Br₃K₂Tl (Immm, no. 71)
functional: DFT (r2SCAN)
bandgap (r2SCAN, SOC not included): 4.04 eV

AgZnIn3 (P21/m)
functional: DFT (r2SCAN)
nearest-neighbour Ag–Zn distance: 2.60 Å
nearest-neighbour Zn–In distance: 2.67 Å

Zr4PdZn (P4/mmm)
functional: DFT (r2SCAN)
worst-axis resistivity scaling figure of merit ρ_0 × λ: 21.2 ×10⁻¹⁶ Ω m²

Zr2WSi2 (P4/mbm)
functional: DFT (r2SCAN)
reflectivity (450 nm): 47 %
reflectivity (550 nm): 50 %
reflectivity (633 nm): 51 %
reflectivity (650 nm): 52 %

CsPuO2 (R-3m)
functional: DFT (r2SCAN)
saturation magnetisation μ_0M_s: 0.73 T
electron spin polarisation at ε_F: 92 %

AgInS2 (Pmn21)
functional: r2SCAN+rVV10
lightness in the CIE L*a*b* color space: 56
a* coordinate in CIELAB color space: -1
CIE b*: 4
CIELAB chroma: 4

HfNi₂Y (P4/mmm, no. 123)
functional: DFT (r2SCAN)
mean imaginary part of the interband dielectric function from 800 to 2500 nm: 24

ScNi2Rh (P4/mmm)
functional: DFT (r2SCAN)
main component V_zz of the EFG tensor at Sc: 0.73 ×10²¹ V/m²
Sc quadrupolar asymmetry parameter η_Q: 0.00
magnitude of C_Q(Sc): 3.86 MHz
maximum scandium nuclear quadrupole resonance (NQR) frequency: 0.827 MHz
main component V_zz of the EFG tensor at Ni: 1.80 ×10²¹ V/m²
Ni quadrupolar asymmetry parameter η_Q: 0.10

Pt₂SnTl (Pmmn, no. 59), Mössbauer signal from 119Sn nuclei
functional: DFT (r2SCAN)
isomeric shift of Sn referred to CaSnO₃ or SnO₂: 1.71 mm/s
ΔE_Q(Sn): -0.66 mm/s
main component V_zz of the EFG tensor at Sn: 7.96 ×10²¹ V/m²
Sn quadrupolar asymmetry parameter η_Q: 0.20

F₆MgZn₂ (P4₂/mnm, no. 136)
functional: r2SCAN shifted to the HSE06 gap
n_⊥c (λ = 589 nm): 1.45
refractive index for 589 nm light polarised parallel to the c-axis: 1.48

Ni₅Pd₂Pt₅ (C2/m, no. 12)
functional: r2SCAN + spin-orbit coupling
anisotropy constant K: 1.94 MJ/m³
MCA energy: 0.39 meV per magnetic atom
anisotropy field B_a: 9.5 T
hardness parameter κ: 3.03
theoretical (BH)_max: 53 kJ/m³
spin contribution to the magnetization: 0.52 T

As₂Ba₆PS (P2₁/c, no. 14)
functional: r2SCAN+rVV10
Fermi-level DOS projected onto Ba 5d orbitals (per eV per Ba atom): 0.38
Fermi-level DOS projected onto As 4s orbitals (per eV per As atom): 0.012
Fermi-level DOS projected onto As 4p orbitals (per eV per As atom): 0.087
Fermi-level DOS projected onto P 3p orbitals (per eV per P atom): 0.086
Fermi-level DOS projected onto S 3p orbitals (per eV per S atom): 0.045

F₅N₂Sb (Immm, no. 71)
functional: r2SCAN+rVV10
elastic stiffness constant C11: 159 GPa
elastic stiffness constant C12: 6.4 GPa
elastic stiffness constant C13: 4.9 GPa
elastic stiffness constant C22: 14.5 GPa
elastic stiffness constant C23: 3.4 GPa
elastic stiffness constant C33: 18.5 GPa

AuFe₂Ni₉ (P4/mmm, no. 123)
functional: DFT (r2SCAN)
electronic DOS at the Fermi energy: 0.65 per eV per atom

PdY₈Zn₂ (C2/m, no. 12)
functional: DFT (r2SCAN)
main component V_zz of the EFG tensor at Pd: 1.63 ×10²¹ V/m²
Pd quadrupolar asymmetry parameter η_Q: 0.64
magnitude of C_Q(Pd): 26.1 MHz
maximum palladium nuclear quadrupole resonance (NQR) frequency: 7.33 MHz
main component V_zz of the EFG tensor at Zn: -4.13 ×10²¹ V/m²
Zn quadrupolar asymmetry parameter η_Q: 0.36

Cl₆InK₂Tl (R3, no. 146)
functional: r2SCAN+rVV10
band center ε_5s − E_VBM of occupied In states: -6.50 eV
per-atom electron population of the occupied In(5p) states: 1.4
per-atom electron population of the occupied Cl(3p) states: 5.5
band center ε_3p − E_VBM of occupied Cl states: -1.76 eV

Ca2Mg3Ir2 (C2/m)
functional: DFT (r2SCAN)
nearest-neighbour Mg–Ir distance: 2.67 Å
nearest-neighbour Ca–Ir distance: 2.98 Å

Ca₂K₃PaSe₆ (C2/m, no. 12)
functional: r2SCAN+rVV10 shifted to the HSE06 gap
static index of refraction (electronic only): 2.18
ion-clamped dielectric constant: 4.74
refractive index n (λ = 589 nm): 2.30
optical anisotropy Δn in the long-wavelength limit: 0.078
Δn at 589 nm: 0.107
constringence: 11

C10H12S4 (P-1)
functional: r2SCAN+rVV10
conduction-band effective mass at 4° to the b direction: 0.92 m₀
m_e* (5° from a*): 4.6 m₀
electron effective mass in a direction tilted 11 degrees from the perpendicular to the ab plane: 18 m₀

Au₆Ba₂BiPt (C2/m, no. 12)
functional: DFT (r2SCAN)
interband ε_2 at 3 eV: 8.8
interband ε_2 at 5 eV: 5.0

InSZr₃ (C2/m, no. 12)
functional: DFT (r2SCAN)
Fermi-level DOS projected onto Zr 4d orbitals (per eV per Zr atom): 0.68
Fermi-level DOS projected onto In 5s orbitals (per eV per In atom): 0.009
Fermi-level DOS projected onto In 5p orbitals (per eV per In atom): 0.17
Fermi-level DOS projected onto S 3p orbitals (per eV per S atom): 0.037

ScCo4P2 (P42/mnm)
functional: DFT (r2SCAN)
remark: With all its spins parallel, the crystal lies 17 meV per spin above this order in r2SCAN, which is far less than in the model. So its spins don't follow the model, and none of these values can be relied on
avg. spin mag. moment per Co (own + induced): 0.97 Bohr magnetons

Si₄TaV (P2, no. 3)
functional: DFT (r2SCAN)
free-carrier plasma frequency: 2.85 eV
√⟨v_F²⟩: 3.22 ×10⁵ m/s
ρ_0λ product: 23.0 ×10⁻¹⁶ Ω m²
lowest free-carrier plasma energy: 2.38 eV
largest principal plasma frequency: 3.56 eV
best-axis ρλ: 22.0 ×10⁻¹⁶ Ω m²

Mg4IrPd2 (R-3m)
functional: DFT (r2SCAN)
interband ε_2 at 0.5 eV: 66
interband ε_2 at 0.75 eV: 50
interband ε_2 at 1 eV: 32
interband ε_2 at 1.25 eV: 25
interband ε_2 at 1.5 eV: 23
interband ε_2 at 2 eV: 15

AlCr₂O₆Sc (R3, no. 146)
functional: r2SCAN+U
effective mass of holes in the a–b plane: 7.7 m₀
m*_h,∥c: 3.7 m₀

CdNaO₄V (Cmcm, no. 63)
functional: DFT (r2SCAN)
nearest-neighbour V–O distance: 1.71 Å
nearest-neighbour Cd–O distance: 2.11 Å
nearest-neighbour Na–O distance: 2.35 Å

Mg4CuIn (C2/c)
functional: DFT (r2SCAN)
width of the hyperbolic region: 0.00 eV
mean imaginary part of the interband dielectric function from 800 to 2500 nm: 65

EuH₂K₃O₁₀Si₃ (Pnma, no. 62)
functional: DFT (r2SCAN)
E above hull: 0.0 meV atom⁻¹
cohesion energy: 5.31 eV/atom
ρ_calc: 3.21 g/cm3

TmWC2 (Pnma)
functional: DFT (r2SCAN)
per-atom electron population of the occupied Tm(5d) states: 2.1
per-atom electron population of the occupied W(5d) states: 4.6
per-atom electron population of the occupied C(2p) states: 3.2
centre of gravity of the occupied C 2p states with respect to the Fermi energy: -3.74 eV

C₁₄H₁₄O₃P₂S (P-1, no. 2)
functional: r2SCAN+rVV10
electron DOS mass m_de: 3.7 m₀
electron effective density of states (Nc) at 300 K: 1.8e+20 cm^-3
energy separation to the next conduction band: 0.11 eV
hole mass: 13 m₀
m*_DOS,h: 11 m₀
300 K effective density of valence-band states N_V: 9.1e+20 cm^-3

AuPrSb₂ (P4/nmm, no. 129)
functional: r2SCAN+rVV10
interband ε_2 at 0.5 eV: 20
interband ε_2 at 0.75 eV: 24
interband ε_2 at 1 eV: 18
interband ε_2 at 1.25 eV: 19
interband ε_2 at 1.5 eV: 20
interband ε_2 at 2 eV: 23

Ba₂NNiZn (P4/mmm, no. 123)
functional: DFT (r2SCAN)
per-atom electron population of the occupied Ba(5p) states: 6.0
centre of gravity of the occupied Ba 5p states with respect to the Fermi energy: -13.85 eV
per-atom electron population of the occupied Ni(3d) states: 8.6
centre of gravity of the occupied Ni 3d states with respect to the Fermi energy: -2.30 eV
per-atom electron population of the occupied Zn(3d) states: 10
centre of gravity of the occupied Zn 3d states with respect to the Fermi energy: -7.50 eV